[r²SCAN] 4H-SiC [P63mc], interstitial C, net spin 1 μB at charge +1 and 2 μB at charge 0 (remark: the spin is unsure; this method missed its lab check): trap level Et − Ev (+/0) = 1.16 eV, trap depth Ec − Et (+/0) = 1.45 eV
[DD-RSH-CAM] monoclinic ordered Ga0.125Al0.875N [Cm], W interstitial, chemically ordered alloy (remark: a lower state may be missing; spin-orbit coupling matters here, and is left out; less sure for a partly filled d or f shell; an unsure finite-size correction; this method missed its lab check): trap level Et − Ev (6+/5+) = 0.33 eV, trap depth Ec − Et (6+/5+) = 5.66 eV
[HSE06] monoclinic ZrO2 [P21/c], Ge on Zr's site (remark: the host's gap may be too narrow): trap level Et − Ev (0/2-) = 3.77 eV, trap depth Ec − Et (0/2-) = 1.50 eV
[r2SCAN+rVV10] tin atom replacing selenium in a free-standing 2H-MoSe2 monolayer (remark: such values missed their lab check): trap level Et − Ev (-/2-) = 1.93 eV, trap depth Ec − Et (-/2-) = -0.36 eV, ε(-1/-2) − E_vac = -3.65 eV
[HSE06] gallium nitride, Mg-vacancy pair (Mg_{Ga}–V_{N}), lowest formation energy configuration for each q (remark: its two charges lie on unlike sites or axes; not checked against measurements): trap level Et − Ev (2+/0) = 0.81 eV, pressure dependence of the (+2/0) level above EV, d(ET − EV)/dP = -37 meV/GPa, ∂(E_CBM − ε(+2/0))/∂P = 75 meV/GPa
[r²SCAN] cubic yttria [Ia-3], Si-vacancy pair (Si_{Y}–V_{O}), lowest formation energy configuration for each q (remark: not checked against measurements): trap level Et − Ev (3+/2+) = 2.56 eV, pressure dependence of the (+3/+2) level above EV, d(ET − EV)/dP = -22 meV/GPa, ∂(E_CBM − ε(+3/+2))/∂P = 49 meV/GPa
[G0W0 from r2SCAN + r2SCAN relaxation energies] HfZrO4 [P21], B on Hf's site, an ordered alloy (remark: a charge may not be stable; the host's gap may be too narrow; the carriers probably lie mostly on the host's atoms; not converged with the cell's size; not checked against measurements): trap level Et − Ev (2+/+) = 0.28 eV
[HSE06] a-In-Ga-O (In:Ga = 1:2) containing an O_i defect, at a site where it rests at charge 0 as a peroxide ion, with O bonded to Ga at 1.82 Å, and O bonded to Ga at 1.81 Å, Ga at 2.22 Å (remark: a learned potential made the glass; not checked against measurements, and a related check on crystals missed; one site in one model; includes a lasting rearrangement of the glass): trap level Et − Ev (0/2-) = 1.39 eV
[G0W0 from r2SCAN + r2SCAN relaxation energies] orthorhombic silicon carbodiimide nitride [Aea2], P replacing N, substitutional site 8b, coordination number 1 with C ligands, mean bond length at the site 1.21 Å (remark: the host's gap may be too narrow; not converged with the cell's size; not checked against measurements): trap level Et − Ev (2+/+) = 1.50 eV, trap level Et − Ev (+/0) = 1.71 eV
[dielectric-dependent range-separated hybrid r2SCAN] P_S defect in a free-standing 1T-HfS2 monolayer (remark: such values missed their lab check): trap level Et − Ev (2+/+) = 0.48 eV, trap depth Ec − Et (2+/+) = 2.57 eV, ε(+2/+1) − E_vac = -7.01 eV, trap level Et − Ev (+/-) = 1.16 eV, trap depth Ec − Et (+/-) = 1.89 eV, ε(+1/-1) − E_vac = -6.33 eV
[HISS] zinc-blende Si0.5Ge0.5, vanadium interstitial, ordered-alloy cell, spin magnetization 2 μB with defect charge +1 and 1 μB with defect charge 0, defect charge +1 taken in a metastable atomic arrangement (remark: a lower electronic state was found; the spin is unsure; this method missed its lab check): trap level Et − Ev (+/0) = 1.27 eV, trap depth Ec − Et (+/0) = 0.08 eV
[HSE06] aluminum nitride, N vacancy, total magnetic moment 0 μB for q = -1 and 1 μB for q = -2 (remark: the spin is unsure): trap level Et − Ev (-/2-) = 5.38 eV, trap depth Ec − Et (-/2-) = 0.21 eV
[HSE06] B-tantala, Pt interstitial (remark: a lower state may be missing; spin-orbit coupling matters here, and is left out; less sure for a partly filled d or f shell; the host's gap is unsure; this method missed its lab check): trap level Et − Ev (4+/2+) = 2.62 eV, trap depth Ec − Et (4+/2+) = 2.14 eV, trap level Et − Ev (2+/0) = 2.89 eV, trap depth Ec − Et (2+/0) = 1.87 eV
[G0W0 from r2SCAN + r2SCAN relaxation energies] rhombohedral yttrium oxyfluoride [R-3m], C replacing F (remark: an unsure finite-size correction; the host's gap may be too narrow; not converged with the cell's size; not checked against measurements): trap level Et − Ev (5+/3+) = 2.70 eV
[r2SCAN+rVV10] Re on Mo's site in free-standing monolayer MoS2 (2H) under 2% biaxial tension (remark: depends on the cell's size; such values missed their lab check): trap level Et − Ev (+/0) = 0.79 eV, trap depth Ec − Et (+/0) = 0.50 eV, ε(+1/0) − E_vac = -5.22 eV
[HSE06] free-standing SnO monolayer with an H adatom (remark: the defect holds the carrier little better than the perfect sheet does; an unsure charge correction; such values missed their lab check): trap level Et − Ev (-/2-) = 4.53 eV, trap depth Ec − Et (-/2-) = -0.54 eV, ε(-1/-2) − E_vac = -1.57 eV
[PBEsol on r2SCAN geometries] one additional Mg atom in an amorphous SiO2 network carrying one OH group per six Si atoms, mean of per-cell minimum-energy sites (remark: not checked against measurements; the glass is a bond-switching model): trap level Et − Ev (2+/0) = 3.03 eV
[rev-vdW-DF2] single Ni adatom on a freestanding 1T-SnSe2 monolayer (remark: such values missed their lab check): trap level Et − Ev (2+/+) = -0.57 eV, trap depth Ec − Et (2+/+) = 1.29 eV, ε(+2/+1) − E_vac = -6.75 eV, trap level Et − Ev (+/0) = 0.11 eV, trap depth Ec − Et (+/0) = 0.61 eV, ε(+1/0) − E_vac = -6.07 eV
[HSE06 on r2SCAN geometries] an extra Mo atom in organosilicate glass (SiCOH) with two methyl groups to three Si, mean over cells' lowest sites (remark: not checked against measurements; the glass is a bond-switching model): trap level Et − Ev (2+/+) = 2.56 eV, trap level Et − Ev (+/0) = 4.27 eV
[HSE06] β-Si3N4 [P63/m], vanadium (V, which isn't a vacancy) on Si's site, in its lowest form at each charge (remark: not checked against measurements): trap level Et − Ev (+/0) = 1.15 eV, pressure dependence of the (+1/0) level above EV, d(ET − EV)/dP = 12 meV/GPa, ∂(E_CBM − ε(+1/0))/∂P = 1 meV/GPa
[r²SCAN] interstitial O in amorphous InGaZnO4 (cooled at 3 K/ps), at a site where it rests at charge 0 as a peroxide ion, with O bonded to Ga at 2.02 Å, In at 2.22 Å, and O bonded to In at 2.16 Å, In at 2.24 Å (remark: a learned potential made the glass; not checked against measurements, and a related check on crystals missed; one site in one model): trap level Et − Ev (0/2-) = 0.68 eV
[r2SCAN+rVV10] Pd atom at an interstitial site inside a suspended 2H-WSe2 monolayer (remark: the same atoms are lower as another defect; such values missed their lab check): trap level Et − Ev (0/-) = 1.36 eV, trap depth Ec − Et (0/-) = 0.34 eV, ε(0/-1) − E_vac = -3.98 eV, trap level Et − Ev (-/2-) = 1.58 eV, trap depth Ec − Et (-/2-) = 0.13 eV, ε(-1/-2) − E_vac = -3.77 eV
[HSE06] monoclinic ordered Sc0.125Al0.875N [Cm], Hf replacing Al, ordered-alloy cell, site 2a, N coordination number 4, mean interatomic distance to these N atoms 1.91 Å (remark: spin-orbit coupling matters here, and is left out; less sure for a partly filled d or f shell; a lower state may be missing; the host's gap may be too narrow; this method missed its lab check): trap level Et − Ev (+/0) = 4.71 eV, trap depth Ec − Et (+/0) = 0.67 eV, trap level Et − Ev (0/-) = 4.98 eV, trap depth Ec − Et (0/-) = 0.40 eV
[r2SCAN with HSE06 band edges] corundum-type gallium(III) oxide, Co interstitial (remark: a lower state may be missing; less sure for a partly filled d or f shell; the host's gap may be too narrow): trap level Et − Ev (2+/+) = 3.36 eV, trap depth Ec − Et (2+/+) = 1.28 eV
[HSE06] rutile (titanium dioxide), Ba replacing Ti (remark: the host's gap is unsure): trap level Et − Ev (0/2-) = 1.36 eV, trap depth Ec − Et (0/2-) = 2.05 eV
[r²SCAN] orthorhombic hafnia [Pca2_1], Hf vacancy, μ_tot(q = -3) = 1 μB, μ_tot(q = -4) = 0 μB, q = -4 in a metastable atomic configuration (remark: one charge is never the lowest (negative U); this method missed its lab check): trap level Et − Ev (3-/4-) = 1.15 eV, trap depth Ec − Et (3-/4-) = 3.78 eV
[HSE06] Zr_Se defect in a free-standing 1T-ZrSe2 monolayer (remark: the same atoms are lower as another defect; such values missed their lab check): trap level Et − Ev (2+/+) = 0.72 eV, trap depth Ec − Et (2+/+) = 0.49 eV, ε(+2/+1) − E_vac = -5.46 eV
[HSE06] c-indium(III) oxide, Al-N pair (Al_{In}–N_{O}), lowest formation energy configuration for each q (remark: not checked against measurements): trap level Et − Ev (2+/+) = 1.90 eV, pressure dependence of the (+2/+1) level above EV, d(ET − EV)/dP = -44 meV/GPa, ∂(E_CBM − ε(+2/+1))/∂P = 81 meV/GPa
[r2SCAN+rVV10 with HSE06 band edges] hexagonal boron nitride, Br replacing N (remark: the host's gap may be too narrow): trap level Et − Ev (+/0) = 2.16 eV, trap depth Ec − Et (+/0) = 3.36 eV, trap level Et − Ev (0/2-) = 4.83 eV, trap depth Ec − Et (0/2-) = 0.69 eV
[r2SCAN+rVV10 on r2SCAN geometries] excess Ga atom in non-crystalline AlN, mean of per-cell minimum-energy sites (remark: not checked against measurements; a learned potential made the glass): trap level Et − Ev (3+/+) = 0.83 eV
[dielectric-dependent range-separated hybrid r2SCAN] coplanar Cl_S–V_S defect pair in 2D 2H-WS2 (free-standing monolayer) (remark: such values missed their lab check): trap level Et − Ev (+/0) = 1.25 eV, trap depth Ec − Et (+/0) = 1.67 eV, ε(+1/0) − E_vac = -5.18 eV, trap level Et − Ev (0/-) = 2.34 eV, trap depth Ec − Et (0/-) = 0.59 eV, ε(0/-1) − E_vac = -4.09 eV
[G0W0 from r2SCAN + r2SCAN relaxation energies] corundum (aluminum oxide), Ru replacing Al (remark: less sure for a partly filled d or f shell; a charge may not be stable; an unsure finite-size correction; the host's gap may be too narrow; not converged with the cell's size; not checked against measurements): trap level Et − Ev (-/5-) = 8.57 eV